At the DD-r²SCAN level, La on Hf's site in HfO2 [Pca21] (net spin 3 μB at charge +2 and 2 μB at charge +1) (remark: the same atoms are lower as another defect; the spin is unsure; such values missed their lab check) shows a vertical emission energy if radiative (electron capture at charge +2) of 4.55 eV and a vertical photoionization energy (hole release from charge +2) of 2.33 eV.